{"compound": "NiFe₃Sn₂(PO₄)₆", "space_group": "R3, rhombohedral", "method": "r²SCAN+U shifted to the HSE06 gap", "refractive index at 589 nm (across c)": 1.84, "refractive index at 589 nm (along c)": 1.82}
{"compound": "Na₈PbO₆", "space_group": "R-3, rhombohedral", "method": "r²SCAN shifted to the HSE06 gap", "refractive index at 589 nm (across c)": 1.93, "refractive index at 589 nm (along c)": 1.95}
{"compound": "LiBe₂AlSe₄", "space_group": "I-42m, tetragonal", "method": "r²SCAN shifted to the HSE06 gap", "refractive index at 589 nm (across c)": 2.37, "refractive index at 589 nm (along c)": 2.39}
{"compound": "RbAgCoCl₄", "space_group": "P2₁/m, monoclinic", "method": "r²SCAN+U+rVV10 shifted to the HSE06 gap", "refractive index at 589 nm (along b)": 1.76, "refractive index at 589 nm (at 53° from a)": 1.77, "refractive index at 589 nm (at 36° from c)": 1.81}